First-principles data

KSrLaTeO6 (F-43m) by SevenNet-0 (machine-learned potential) → lowest q = 0 optical phonon frequency ν_opt (minus sign if imaginary) -262.8 cm-1
BAs (P63mc), at the lattice parameters of BP by PET-OMAD-S (machine-learned potential) → lowest q = 0 optical phonon frequency ν_opt (minus sign if imaginary) 93.54 cm-1
CaMnFeBi2 (I-4m2) by PET-OMat-S (machine-learned potential) → lowest q = 0 optical phonon frequency ν_opt (minus sign if imaginary) 60.93 cm-1
NbSiC2 (P-4m2) by PET-OMat-S (machine-learned potential) → lowest q = 0 optical phonon frequency ν_opt (minus sign if imaginary) 201.6 cm-1
AlN, +1.6% [0001] uniaxial strain by DFT (LDA) → lowest q = 0 optical phonon frequency ν_opt (minus sign if imaginary) 235.0 cm-1
Zn2SSe (P3m1), +1% biaxial strain in the (0001) plane by DFT (LDA) → lowest q = 0 optical phonon frequency ν_opt (minus sign if imaginary) 58.61 cm-1
Sn2SSe (P4/mmm), +1.6% [100] uniaxial strain by DFT-r2SCAN → lowest q = 0 optical phonon frequency ν_opt (minus sign if imaginary) -117.4 cm-1
hexagonal Pd2Si by DFT-r2SCAN → lowest q = 0 optical phonon frequency ν_opt (minus sign if imaginary) 38.92 cm-1
In2Ga3AlN6 (Cm) by SevenNet-l3i5 (machine-learned potential) → lowest q = 0 optical phonon frequency ν_opt (minus sign if imaginary) 91.61 cm-1
CdZnAsI (R3m) by PET-OMAD-S (machine-learned potential) → lowest q = 0 optical phonon frequency ν_opt (minus sign if imaginary) 36.94 cm-1
In6GaAlN8 (P3m1) by MACE-MPA-0 (machine-learned potential) → lowest q = 0 optical phonon frequency ν_opt (minus sign if imaginary) 77.99 cm-1
NiReS4 (P2/m) by PET-OMat-S (machine-learned potential) (remark: doubtful: it relaxed to a cell whose proportions differ from the given one's by over 8%) → lowest q = 0 optical phonon frequency ν_opt (minus sign if imaginary) 118.6 cm-1
RuSi2 (Fm-3m), at the lattice parameters of CoSi2 by DFT-PBEsol → lowest q = 0 optical phonon frequency ν_opt (minus sign if imaginary) 389.0 cm-1
LaAgHf2O6 (P4/mmm) by MACE-MPA-0 (machine-learned potential) → lowest q = 0 optical phonon frequency ν_opt (minus sign if imaginary) -56.17 cm-1
MgAlCH (P4/mmm), -1.5% uniaxial strain along [110] by SevenNet-0 (machine-learned potential) (remark: doubtful: it relaxed to a cell whose proportions differ from the given one's by over 8%) → lowest q = 0 optical phonon frequency ν_opt (minus sign if imaginary) 178.6 cm-1
MgCdZn2S4 (Amm2) by DFT-PBEsol → lowest q = 0 optical phonon frequency ν_opt (minus sign if imaginary) 52.36 cm-1
ZrSi7C8 (P3m1) by GFN1-xTB (tight binding) → lowest q = 0 optical phonon frequency ν_opt (minus sign if imaginary) 26.85 cm-1
WC-type VC by WC → lowest q = 0 optical phonon frequency ν_opt (minus sign if imaginary) 508.3 cm-1
Ca3CdO4 (P4/mmm) by DFT-PBEsol → lowest q = 0 optical phonon frequency ν_opt (minus sign if imaginary) 98.78 cm-1
VCoSi (F-43m), biaxially strained by -1% in the (001) plane by DFT-PBEsol → lowest q = 0 optical phonon frequency ν_opt (minus sign if imaginary) 306.6 cm-1
MgZnO2 (R-3m), biaxially strained by +2.4% in the (0001) plane, cell otherwise fixed by rigid-ion Morse (force field) → lowest q = 0 optical phonon frequency ν_opt (minus sign if imaginary) 166.6 cm-1
cubic CsO4Cl, biaxially strained by +2.4% in the (001) plane, cell otherwise fixed by PET-MAD-S 1.6 (machine-learned potential) → lowest q = 0 optical phonon frequency ν_opt (minus sign if imaginary) 46.69 cm-1
Mn2HgSeTe2 (P3m1) by SevenNet-0 (machine-learned potential) (remark: not the ground state) → lowest q = 0 optical phonon frequency ν_opt (minus sign if imaginary) 21.62 cm-1
C, sheet, +2.4% uniaxial strain in its plane, at right angles to a shortest lattice vector by LCBOP (force field) → lowest q = 0 optical phonon frequency ν_opt (minus sign if imaginary) 826.3 cm-1
SnO2 (P42/nmc) by DFT (LDA) → lowest q = 0 optical phonon frequency ν_opt (minus sign if imaginary) -54.68 cm-1
W4GeSi7 (Amm2) by MACE-MPA-0 (machine-learned potential) → lowest q = 0 optical phonon frequency ν_opt (minus sign if imaginary) 108.9 cm-1
Cd2SSe (P-4m2), biaxially strained by +1.5% in the (001) plane by PET-OMat-S (machine-learned potential) → lowest q = 0 optical phonon frequency ν_opt (minus sign if imaginary) 49.66 cm-1
Ta3WC4 (R-3m) by PET-MAD-S 1.6 (machine-learned potential) → lowest q = 0 optical phonon frequency ν_opt (minus sign if imaginary) 31.82 cm-1
Zn2Cd3S4Te (I-4m2) by DFT-PBEsol → lowest q = 0 optical phonon frequency ν_opt (minus sign if imaginary) 25.10 cm-1
CdCuO2 (R3m) by MACE-MPA-0 (machine-learned potential) → lowest q = 0 optical phonon frequency ν_opt (minus sign if imaginary) 50.35 cm-1
Ba6PtSnO2 (P4/mmm) by SevenNet-0 (machine-learned potential) → lowest q = 0 optical phonon frequency ν_opt (minus sign if imaginary) -36.42 cm-1
Ga3PAs2 (P3m1), biaxially strained by +1.5% in the (0001) plane by GFN1-xTB (tight binding) → lowest q = 0 optical phonon frequency ν_opt (minus sign if imaginary) 47.09 cm-1